DFT results

Compound, Space group, System, Theory, Remark, Result
hydroxylated anatase TiO₂(001) surface (4.7 terminal OH/nm²), -, "C atom (bonded to 3 H and Al; one of 3 alike) of intact adsorbed AlMe3, 0.78 nm⁻² coverage", r²SCAN on r²SCAN+rVV10 geometries, "the real surface's full reconstruction is left out; at best metastable, as a reacted form is lower", "ground-state Bader charge of C -0.62 e; final-state partial charge on C from Bader analysis, including the charge of the core hole -1.35 e; core-hole-induced increase in the adsorbate's Bader electron count (overestimates CT) 0.08; max–min spread in initial-state C 1s chemical shifts among like atoms 0.08 eV"
H-covered Ge(100)-p(2×1) with all dimers doubly occupied (one H per dimer Ge), -, "C atom (in C2H5Zn; bonded to 3 H and C) of the adsorbed product of the step Ge-H* + ZnEt2 → Ge-ZnEt* + C2H6, 0.78 nm⁻² coverage", r²SCAN on r²SCAN+rVV10 geometries, the product may have lower forms, "ground-state Bader charge of C 0.04 e; final-state partial charge on C from Bader analysis, including the charge of the core hole -1.09 e; core-hole-induced increase in the adsorbate's Bader electron count (overestimates CT) 0.23"
"Si(100)(2×1) with 0.5 ML OH and 0.5 ML H paired on each dimer, with OH confined to one side of the row", -, "C atom (bonded to 3 H and B; one of 3 alike) of intact adsorbed BMe3, 0.85 nm⁻² coverage", r²SCAN on r²SCAN+rVV10 geometries, "the surface is metastable, as it has a lower form", "ground-state Bader charge of C -0.58 e; final-state partial charge on C from Bader analysis, including the charge of the core hole -1.34 e; core-hole-induced increase in the adsorbate's Bader electron count (overestimates CT) 0.09; max–min spread in initial-state C 1s chemical shifts among like atoms 0.32 eV"
clean Cu(111) surface, -, "C atom (bonded to 3 H and C; one of 3 alike) of intact adsorbed tBuOH, 1.14 nm⁻² coverage", r²SCAN on r²SCAN+rVV10 geometries, the hole is probably overscreened in this small cell, "final-state partial charge on C from Bader analysis, including the charge of the core hole -1.10 e; core-hole-induced increase in the adsorbate's Bader electron count (overestimates CT) 0.32"
amorphous HfO₂ with 6.7 OH groups/nm², -, "C atom (in C4H10AlO; bonded to 3 H and Al) of the adsorbed product of the step O-H* + AlMe2(OiPr) → O-AlMe(OiPr)* + CH4, 0.84 nm⁻² coverage", r²SCAN on r²SCAN+rVV10 geometries, "one small patch, and a learned potential made the glass; the product may have lower forms", "ground-state Bader charge of C -0.74 e; final-state partial charge on C from Bader analysis, including the charge of the core hole -1.33 e; core-hole-induced increase in the adsorbate's Bader electron count (overestimates CT) 0.11"
bixbyite Y₂O₃ exposing an adsorbate-free (111) plane, -, "C atom (in C5H7O2; bonded to H and 2 C) of reacted acetylacetone (enol) (split into C5H7O2 (on Y) and H (on O)), 0.52 nm⁻² coverage", r²SCAN on r²SCAN+rVV10 geometries, other products may be lower, "ground-state Bader charge of C 0.03 e; final-state partial charge on C from Bader analysis, including the charge of the core hole -1.26 e; core-hole-induced increase in the adsorbate's Bader electron count (overestimates CT) 0.15"
hafnium zirconate (HfZrO₄), Pc, "Y incorporated on the Zr sublattice complexed with C incorporated on the O sublattice, polar orthorhombic phase, Hf and Zr in alternate (001) planes, charge +1, on the O site with 2 Zr at 2.04 to 2.16 Å and 1 Hf at 2.13 Å, atom: C with 2 O at 1.49 to 1.50 Å, 2 Hf at 2.11 to 2.33 Å and 1 Y at 2.60 Å, part of the defect", r2SCAN, -, ground-state Bader charge of C -0.07 e
partially F-terminated AlN(0001) (three F to every four top Al atoms), -, "C atom (bonded to 3 H and C; C-C 1.47 Å) of intact adsorbed acetylacetone (enol), 1.00 nm⁻² coverage", r²SCAN on r²SCAN+rVV10 geometries, the slab has an unscreened polarization field; a bond of the surface opens, "ground-state Bader charge of C -0.07 e; final-state partial charge on C from Bader analysis, including the charge of the core hole -1.16 e; core-hole-induced increase in the adsorbate's Bader electron count (overestimates CT) 0.10"
4H-SiC, P63mc, "Cl on C's site next to P on Si's site, 4H polytype, charge 0, on the C site with 4 Si at 1.88 to 1.90 Å and the Si site with 4 C at 1.89 to 1.90 Å", r2SCAN, -, "C Bader charge (mean of 3 atoms, 2.2 Å from defect centre) -2.49 e; Si Bader charge (mean of 2 atoms, 2.9 Å from defect centre) 2.73 e; Si Bader charge (one atom, 3.3 Å from the defect center) 1.94 e; C Bader charge (mean of 4 atoms, 3.4 Å from defect centre) -2.74 e; Si Bader charge (mean of 3 atoms, 3.6 Å from defect centre) 2.73 e; C Bader charge (mean of 3 atoms, 4.1 Å from defect centre) -2.73 e"
clean NiAl(110), -, "C atom (bonded to 3 H and C) of intact adsorbed EtNH2, 1.08 nm⁻² coverage", r²SCAN on r²SCAN+rVV10 geometries, "the hole is probably overscreened in this small cell; a charge-transfer final state, so the main line may lie higher", "final-state partial charge on C from Bader analysis, including the charge of the core hole -1.16 e; core-hole-induced increase in the adsorbate's Bader electron count (overestimates CT) 0.53"
hexagonal La₂O₃(0001) hydroxylated to 10.0 OH groups/nm², -, "C atom (in C3H7AlO; bonded to 3 H and C; one of 2 alike) of the adsorbed product of the step O-H* + O-AlMe(OiPr)* → (O)2Al(OiPr)* + CH4 (earlier: AlMe2(OiPr) monomer binds at O-H and loses Me as CH4), 0.83 nm⁻² coverage", r²SCAN on r²SCAN+rVV10 geometries, "one of several forms of this termination; the surface is metastable, as it has a lower form; the product may have lower forms", ground-state Bader charge of C -0.02 e; max–min spread in initial-state C 1s chemical shifts among like atoms 0.10 eV
OH-terminated α-cristobalite SiO₂(101) bearing 4.9 single Si–OH groups per square nanometer, -, "C atom (in a molecule with no bond to the surface; bonded to 3 H and Si) of intact adsorbed SiMe(OMe)3, 0.61 nm⁻² coverage", r²SCAN on r²SCAN+rVV10 geometries, -, "ground-state Bader charge of C -0.83 e; final-state partial charge on C from Bader analysis, including the charge of the core hole -1.40 e; core-hole-induced increase in the adsorbate's Bader electron count (overestimates CT) 0.05"
hydroxylated m-ZrO₂(1̄11) slab with 4.5 bridge-bonded OH per nm² of surface, -, "C atom (bonded to H and 2 C; one of 3 alike) of intact adsorbed HfCp(NMe2)3, 0.75 nm⁻² coverage", r²SCAN on r²SCAN+rVV10 geometries, "partly dissociated, with a bond stretched by over 18%; at best metastable, as a reacted form is lower; a bond of the surface opens", "ground-state Bader charge of C -0.15 e; final-state partial charge on C from Bader analysis, including the charge of the core hole -1.26 e; core-hole-induced increase in the adsorbate's Bader electron count (overestimates CT) 0.14; max–min spread in initial-state C 1s chemical shifts among like atoms 0.12 eV"
bare rutile-phase SnO₂ (110) substrate, -, "C atom (in C5H7O2; bonded to O and 2 C; one of 2 alike) of reacted acetylacetone (enol) (split into C5H7O2 (on Sn) and H (on O)), 0.78 nm⁻² coverage", r²SCAN on r²SCAN+rVV10 geometries, other products may be lower, ground-state Bader charge of C 0.65 e; max–min spread in initial-state C 1s chemical shifts among like atoms 0.06 eV
"p(2×1)-O/Mo(110) (0.5 ML, threefold hollow)", -, "C atom (bonded to 3 H and C; C-C 1.51 Å) of intact adsorbed Hf(NEtMe)4, 0.55 nm⁻² coverage", r²SCAN on r²SCAN+rVV10 geometries, "at best metastable, as a reacted form is lower", "ground-state Bader charge of C 0.00 e; final-state partial charge on C from Bader analysis, including the charge of the core hole -1.14 e; core-hole-induced increase in the adsorbate's Bader electron count (overestimates CT) 0.44"
TiSi2, Cmcm, "C trapped at a vacancy of Si, the lowest of the inequivalent Si sites, C next to 2 Si and 2 Ti", r2SCAN, -, Bader charge on C -2.08 e; carbon atomic volume V from Bader partitioning 15.3 Å3
Ru(0001) slab with H adatoms in threefold fcc sites at full monolayer coverage, -, "C atom (in a molecule with no bond to the surface; bonded to 3 H and Si; one of 2 alike) of intact adsorbed SiMe2(NMe2)2, 0.99 nm⁻² coverage", r²SCAN on r²SCAN+rVV10 geometries, "at best metastable, as a reacted form is lower", ground-state Bader charge of C -0.75 e
bare TiN(100), -, "C atom (in C5O5W; bonded to O and W; one of 5 alike) of the adsorbed product of the step W(CO)6 → W(CO)5* + CO*, coverage 0.86 per nm²", r²SCAN on r²SCAN+rVV10 geometries, the program warned about the relaxation's electronic state; the product may have lower forms, "ground-state Bader charge of C 0.64 e; final-state partial charge on C from Bader analysis, including the charge of the core hole -0.06 e; core-hole-induced increase in the adsorbate's Bader electron count (overestimates CT) 0.88; max–min spread in initial-state C 1s chemical shifts among like atoms 0.35 eV"
hydroxylated α-Al₂O₃(0001) (15.3 bridging OH/nm²), -, "C atom (in a molecule with no bond to the surface; bonded to 3 C) of intact adsorbed benzaldehyde, 0.73 nm⁻² coverage", r²SCAN on r²SCAN+rVV10 geometries, -, ground-state Bader charge of C 0.07 e
clean Co(0001) surface, -, "C atom (bonded to 3 H and N; one of 2 alike) of intact adsorbed 1,3-dimethylimidazol-2-ylidene, 1.19 nm⁻² coverage", r²SCAN on r²SCAN+rVV10 geometries, -, ground-state Bader charge of C 0.35 e
β-Si3N4(0001) with 6.0 NH2 and 6.0 NH per nm², -, "C atom (in a molecule with no bond to the surface; bonded to 3 H and N; one of 6 alike) of intact adsorbed HfCp(NMe2)3, coverage 0.67 per nm²", r²SCAN on r²SCAN+rVV10 geometries, -, "ground-state Bader charge of C 0.38 e; final-state partial charge on C from Bader analysis, including the charge of the core hole -0.74 e; core-hole-induced increase in the adsorbate's Bader electron count (overestimates CT) 0.04; max–min spread in initial-state C 1s chemical shifts among like atoms 0.19 eV"